Calculated properties

At the PBE level, Cs3RbCl4 [Cmmm] (-1% biaxial strain in the (001) plane) shows a longest Rb bond length in the first coordination shell of 3.526 Å and a lattice strain Δd/d<sub>0</sub> of the (001) planes of 0.341 %.

According to PBE, FeRbTe<sub>2</sub> [C2/c] (+1.5% biaxial strain in the (100) plane) has a longest Rb bond length in the first coordination shell of 3.959 Å and a lattice strain Δd/d<sub>0</sub> of the (100) planes of -1.811 %.

According to PBE, dirubidium trisulfide [Cmc2<sub>1</sub>] (+1% biaxial strain in the (100) plane) has a longest Rb bond length in the first coordination shell of 3.888 Å and a lattice strain Δd/d<sub>0</sub> of the (100) planes of -0.670 %.

At the PBE level, ordered Rb<sub>0.5</sub>Na<sub>0.5</sub>HO [Pm] (+1% biaxial strain in the (001) plane) (remark: doubtful) shows a longest Rb bond length in the first coordination shell of 3.575 Å.